DFT results

When the (010) surface of CoMnP2 in Pmn21 (15.3 Å film) is calculated with DFT (PBEsol) (remark: doubtful), the electronic DOS in a window of about ±0.2 eV centered on the Fermi energy is 0.651 states/eV per atom.
We ran BLYP on rock-salt zirconium mononitride and found that its electronic DOS in a window of about ±0.2 eV centered on the Fermi energy is 0.339 states/eV per atom and its average Fermi velocity is 10.03 10⁵ m/s.
We ran DFT (PBEsol) on the (10-10) facet of BaMoS₃ in P6₃/mmc (thickness t = 11.5 Å) and found that its vacuum work function is 3.68 eV.
When tungsten-site vanadium in cubic disodium tungstate (on 1 of 4 sublattice sites) is calculated with DFT (r2SCAN) (remark: doubtful: it includes the strain energy of another functional's geometry), the ΔE_sub is 1.91 eV.
When anatase titania in I4₁/amd is calculated with DFT (PBE), the modulus of rigidity (Hill average) is 55.78 GPa, the VRH-averaged elastic modulus E is 151.7 GPa, the elastic modulus C11 is 320.4 GPa, the elastic modulus C12 is 149.6 GPa, the elastic modulus C13 is 141.3 GPa and the elastic modulus C33 is 189.9 GPa. In the lab, TiO2 (rutile, P42/mnm) shows a shear modulus of 110 GPa (298 K). In the lab, TiO2 (tetragonal) shows a Young's modulus of 283 GPa.
When P substituting for C (site 6 of 6) in GeSi5C6 in P3m1 (1 in 24) is calculated with PBEsol+D3(BJ) (remark: doubtful), the net spin magnetic moment per cell is 0.189 Bohr magnetons and the highest spin magnetic moment among all atomic sites is 0.009 Bohr magnetons.
When zinc-site gallium (Ga_{Zn}) in Zn₃Al₂S₆ in R3 (on 1 of 9 sublattice sites) is calculated with DFT (PBEsol) (remark: doubtful: the moment doesn't fit the electron count, so bands are partly filled on this k-mesh), the net spin magnetic moment per cell is 0.828 Bohr magnetons and the highest spin magnetic moment among all atomic sites is 0.228 Bohr magnetons.
We ran DFT (PBE) on the (100) surface of GaAl3N4 in Pmn21 (6.3 Å film) (remark: doubtful: it includes the strain energy of another functional's geometry) and found that its surface energy per unit area is 2.11 J/m^2.